## amorphous SiO2 with 4.1 OH per nm², reaction Ru(acac)2(CO)2 → Ru(acac)2(CO)* + CO (Ru(acac)2(CO)2 = bis(acetylacetonato)dicarbonylruthenium), 1.45 nm² cell, gas at 10 Pa
transition-state theory on ωB97M-V//r²SCAN+rVV10 results
remark: r2SCAN+rVV10 missed its lab check on sticking probabilities; one patch of a glass that a learned potential made; the slab has a lower form; with estimated vibrations
log10(net TOF / s⁻¹) at 150 °C, without competing reactions: -8.5
log10(net TOF / s⁻¹) at 250 °C, without competing reactions: -7.6
log10(net TOF / s⁻¹) at 350 °C, without competing reactions: -7.0
log10(net TOF / s⁻¹) at 450 °C, without competing reactions: -6.5

## underdense amorphous InGaZnO4 of density 5.53 g/cm³, O atom (bonded to 2 In and 2 Zn; 3.33 Å from the defect) at an O vacancy (charge 0; the missing O was bonded to 3 In and 1 Ga; nearest metals In at 1.7 Å, Ga at 1.8 Å, In at 2.4 Å, In at 2.6 Å and Zn at 3.3 Å)
DFT (r2SCAN) results
remark: such values missed their lab check; a learned potential made the glass
electric quadrupole coupling constant C_Q of the O-17 nucleus: -2.80 MHz
quadrupole asymmetry parameter η: 0.86